First-principles data

3C-SiC, manganese dopant on a carbon site, q = +1, spin moment 2 μB, Mn relaxed off-site into an interstitial-vacancy-like configuration, defect density 1e20 cm⁻³, without phonon-carrier scattering by HSE06 (partly with r2SCAN force constants) + T-matrix and Boltzmann transport (remark: the same calculation in r2SCAN missed its lab check on dopants that give free carriers; the defect's scattering is probably a little low; leaves out scattering by the defect's spin or reorientation; from a small supercell, whose images affect the defect strongly) => average inverse phonon lifetime due to defects at 2 THz 0.60 ns⁻¹, average inverse phonon lifetime due to defects at 3 THz 5.0 ns⁻¹, average inverse phonon lifetime due to defects at 4 THz 83 ns⁻¹, average inverse phonon lifetime due to defects at 6 THz 220 ns⁻¹, average inverse phonon lifetime due to defects at 8 THz 210 ns⁻¹, average inverse phonon lifetime due to defects at 12 THz 150 ns⁻¹